Calculated properties

- wurtzite AlN, Li_Al–S_N complex, charge +2, spin 3/2, about C3v symmetry, nucleus: Al with 3 N at 1.85 to 1.86 Å and 1 S at 2.27 Å, 3.21 Å from the atom with the most spin, mean of 3 alike: PBEsol on HSE06 geometries (remark: the ground state is unsure) ²⁷Al quadrupolar coupling constant 12.7 MHz, atomic spin population (Voronoi partitioning) 0.013 electrons
- corundum (Al₂O₃), Taᵢ, charge -1, spin 1, about C1 symmetry, nucleus: Al with 4 O at 1.81 to 1.91 Å, 2.34 Å from the atom with the most spin: DD-PBE0 on HSE06 geometries (remark: this charge is never the stable one; the ground state is unsure) ²⁷Al quadrupolar coupling constant -16.6 MHz, atomic spin population (Voronoi partitioning) 0.048 electrons